Computed values

entrance complex for the RuCl₃ + HCl abstraction channel of the gas-phase H + RuCl₄ reaction, doublet; r2SCAN-D4//ωB97X-D3(BJ) (remark: not checked against measurements; a ground state's spin is unsure; spin-contaminated); relative enthalpy at 298 K (vs. separated reactants) -171.7 kJ mol⁻¹
intermediate structure in the gas-phase conversion of Pt(PF₃)₃ and H₂ into PtH₂(PF₃)₃ by oxidative addition, singlet, with both the old and the new bonds; r2SCAN-D4//ωB97X-D3(BJ) (remark: not checked against measurements); relative enthalpy at 298 K (vs. separated reactants) -4.2 kJ mol⁻¹
the reactant complex of the gas-phase abstraction Ru(PhEt)(chd) + OH → Ru(cyclo[CH2CHCHCHCHCH])(PhEt) + H2O, doublet; PhEt: ethylbenzene, chd: 1,3-cyclohexadiene; PBE0-D3(BJ)//ωB97X-D3(BJ) (remark: not checked against measurements); relative enthalpy at 298 K (vs. separated reactants) -138.4 kJ mol⁻¹
gas-phase encounter complex of CH₃C(O)OH and Si(OCH₃)(OSiH₃)₃ leading to Si(OH)(OSiH₃)₃ and CH₃OC(CH₃)O, singlet; second reactant: a molecular model of a methoxy group; surface modeled: silica; PBE0-D3(BJ)//ωB97X-D3(BJ) (remark: not checked against measurements); relative enthalpy at 298 K (vs. separated reactants) -44.0 kJ mol⁻¹
the reactant complex of the gas-phase reaction MoCl5 + SiH(OSiH3)3 → Mo(Si(OSiH3)3)Cl4 + HCl, doublet; second reactant: a molecular model of a hydride; surface modeled: silica; ωB97M-V//ωB97X-D3(BJ) (remark: not checked against measurements); relative enthalpy at 298 K (vs. separated reactants) -43.4 kJ mol⁻¹
product complex of the gas-phase reaction Hf(MeCp)2(CH3)2 + HOSiH2OSiH2OH → Hf(OSiH2OSiH2OH)(MeCp)(CH3)2 + MeCpH, singlet; second reactant: a molecular model of a pair of neighbouring silanols; surface modeled: silica; MeCpH: 1-methylcyclopentadiene; PW6B95-D3(BJ)//ωB97X-D3(BJ) (remark: not checked against measurements); relative enthalpy at 298 K (vs. separated reactants) -53.3 kJ mol⁻¹
product complex of the gas-phase silylation Ni(CH2CHCH2)Cp + SiH4 → Ni(CH2CHCH2)(SiH3) + CpH, singlet; PBE0-D3(BJ)//ωB97X-D3(BJ) (remark: not checked against measurements); relative enthalpy at 298 K (vs. separated reactants) 6.6 kJ mol⁻¹
the reactant complex of the gas-phase reaction Hf(N(CH3)2)3Cp + cyclo[OSiH2OSiH2] → Hf(OSiH2OSiH2N(CH3)2)(N(CH3)2)2Cp, singlet; second reactant: a molecular model of a siloxane ring of two Si; surface modeled: silica; PW6B95-D3(BJ)//ωB97X-D3(BJ) (remark: not checked against measurements); relative enthalpy at 298 K (vs. separated reactants) -76.1 kJ mol⁻¹
intermediate in the gas-phase ligand-exchange reaction IrF₆ + BH₃ → IrHF₅ + BH₂F, quartet, whose only reacting bonds are the old Ir-F and the new B-F; PW6B95-D3(BJ)//ωB97X-D3(BJ) (remark: not checked against measurements; strong spin-orbit coupling is left out); relative enthalpy at 298 K (vs. separated reactants) -78.0 kJ mol⁻¹
intermediate in the gas-phase ligand-exchange reaction HfCl₄ + Al(CH₃)₃ → Hf(CH₃)Cl₃ + Al(CH₃)₂Cl, singlet, with both the old and the new bonds; PW6B95-D3(BJ)//ωB97X-D3(BJ) (remark: not checked against measurements); relative enthalpy at 298 K (vs. separated reactants) -80.5 kJ mol⁻¹
reactant complex of the gas-phase reaction Si(CH3)2(N(CH3)2)2 + SiH3OH → Si(CH3)2(OSiH3)(N(CH3)2) + HN(CH3)2, singlet; second reactant: a molecular model of a lone silanol, in its smallest model; surface modeled: silica; ωB97M-V//ωB97X-D3(BJ) (remark: not checked against measurements); relative enthalpy at 298 K (vs. separated reactants) -35.9 kJ mol⁻¹
post-reaction complex in the gas-phase reaction of MoOF₄ with Si(NH₂)₄ to give MoO(NH₂)F₃ and SiF(NH₂)₃, singlet; second reactant: a molecular model of an amino group; surface modeled: silicon nitride; ωB97M-V//ωB97X-D3(BJ) (remark: not checked against measurements); relative enthalpy at 298 K (vs. separated reactants) -137.8 kJ mol⁻¹
the reactant complex of the gas-phase abstraction Ru(dmbd)(CO)3 + Cl → Ru(CH3C(CH2)C(CH2)CH2)(CO)3 + HCl, doublet; dmbd: 2,3-dimethylbutadiene; PBE0-D3(BJ)//ωB97X-D3(BJ) (remark: not checked against measurements); relative enthalpy at 298 K (vs. separated reactants) -131.9 kJ mol⁻¹
pre-reactive complex for gas-phase ligand exchange between NbBr₅ and Al(CH₃)₂Cl to form NbBr₄Cl and Al(CH₃)₂Br, singlet; r2SCAN-D4//ωB97X-D3(BJ) (remark: not checked against measurements); relative enthalpy at 298 K (vs. separated reactants) -33.5 kJ mol⁻¹
the product complex of the gas-phase ligand exchange IrF6 + Al(CH3)3 → Ir(CH3)F5 + Al(CH3)2F, quartet; r2SCAN-D4//ωB97X-D3(BJ) (remark: not checked against measurements; strong spin-orbit coupling is left out); relative enthalpy at 298 K (vs. separated reactants) -440.9 kJ mol⁻¹
intermediate in the gas-phase reaction RhCl(CO)₂ + SiH₂Cl₂ → Rh(SiHCl₂)(CO)₂ + HCl, singlet, whose only reacting bonds are the old Rh-Cl and the new Rh-Si; r2SCAN-D4//ωB97X-D3(BJ) (remark: not checked against measurements); relative enthalpy at 298 K (vs. separated reactants) -90.6 kJ mol⁻¹